r2SCAN+rVV10 predicts that ordered CsGaTe0.5S1.5 [Cm, #8] has an electrons per atom (filled shells, Cs 5p) of 6.0, a band centre from the valence band top (filled shells, Cs 5p) of -8.00 eV, an electrons per atom (filled shells, Ga 4s) of 1.0, a band centre from the valence band top (filled shells, Ga 4s) of -6.95 eV, an electrons per atom (filled shells, Ga 4p) of 1.8 and an electrons per atom (filled shells, Te 5s) of 1.7.
DFT (r2SCAN) gives lanthanum oxyselenide [P63/mmc, #194] an electrons per atom (filled shells, Se 4p) of 4.7 and a band centre from the valence band top (filled shells, Se 4p) of -1.17 eV.